DFT results

A defect pair of a titanium atom occupying a hafnium lattice site and an oxygen self-interstitial in ferroelectric orthorhombic hafnium(IV) oxide (most favourable atomic arrangement for each defect charge) was studied in HSE06 (remark: not checked against measurements), where its relaxation volume (charge 0) equals 4.1 Å³, its slope of the formation energy with tensile biaxial strain in the (001) plane (charge 0) equals -16 meV/% and its slope of the formation energy with tensile strain under uniaxial stress along [100] (charge 0) equals -39 meV/%. Within ωB97M-V//ωB97X-D3(BJ), the gas-phase dissociation AlH2(NiPr2)⁺ → AlH(NiPr2) + H⁺ (remark: not checked against measurements) is found to have a dissociation energy at 0 K of 9.60 eV. the elementary step cyclo[CH(CH₂CH₃)CH₂CH₂CH₂CH₂]* → cyclo[C(CH₂CH₃)CH₂CH₂CH₂CH₂]* + H* on the Al/Co-terminated CoAl(110) surface was studied in RPBE//rev-vdW-DF2 (remark: not checked against measurements), where its reaction energy (each species adsorbed separately) equals 0.67 eV. As on N's site in β-Si3N4 (space group P63/m) (6h N site, neutral, As relaxed off the site, averaged over directions) was studied in PBEsol (partly with r²SCAN force constants) + T-matrix and Boltzmann transport (remark: the same calculation in r2SCAN missed its lab check; may not be converged in the phonon mesh; rough, as it's largely extrapolated to long waves; this method makes the pure crystal's conductivity far too high), where its lattice thermal conductivity at 300 K (1e21 defects/cm³) equals 21.4 W/(m K). The adsorbed product of the step SiMe3(NMe2) → SiMe3* + NMe2* on clean Mo(110) (coverage 0.89 × 10¹⁴ cm⁻²) was studied in r²SCAN on r²SCAN+rVV10 geometries (remark: the product may have lower forms), where its work function with the adsorbate equals 3.56 eV. one HF molecule on free-standing graphene with a divacancy (at its physisorption site) was studied in r²SCAN+rVV10 (remark: the molecule can also react with the sheet), where its distance of its centre of mass from the sheet's mid-plane equals 2.82 Å, its lateral distance of its centre of mass from the defect's centre equals 0.77 Å, its angle between the line from the molecule's F to its H and the normal that points away from the sheet equals 156 degrees, its Bader charge of the molecule equals -0.04 e, its shortest distance from the molecule's H to the sheet's C equals 2.10 Å and its F-H bond length in the molecule equals 0.939 Å. the aqueous cleavage of the Si-N bond of Si(OSiH3)2(OH)-NHSiH3 (a cluster model of silicon oxynitride) by F⁻ (3 further explicit waters, etchant at 1 mol/L, associative path) was studied in PBE0-D3(BJ)/SMD//B3LYP-D4 (remark: this method missed its lab check; ωB97M-V's Si-N barriers are far below those from measured etch rates), where its Gibbs energy barrier at 25 °C (largest rise from the reactants or any minimum reached first) equals 64.3 kJ/mol and its log10 of the Eyring rate per bond in s⁻¹ (25 °C, 1 mol/L of etchant) equals 1.5. Within RPBE-D3//r²SCAN+rVV10, adsorbed B₂H₆ on a bare α-Al₂O₃ (0001) surface (not dissociated, surface concentration 0.73E14 cm-2) (remark: not checked against measurements) is found to have an adsorption energy (negative if bound) of -0.61 eV.